## AlN with dual cation substitution by Ca (16.7%) and Ti (16.7%) in the layered-hexagonal (h-BN-type) phase, layers held planar, pinned to the wurtzite polymorph's (0001) surface mesh, biaxial in-plane strain of +1%, cation disorder from a single Al$_{32}$Ca$_{8}$Ti$_{8}$N$_{48}$ SQS
r2SCAN+rVV10 results
effective coordination number of Al: 3.6
average bond distance of Al to its bonded neighbors: 1.874 angstrom
effective coordination number of Ca: 4.7
average bond distance of Ca to its bonded neighbors: 2.201 angstrom
effective coordination number of Ti: 3.9
average bond distance of Ti to its bonded neighbors: 1.925 angstrom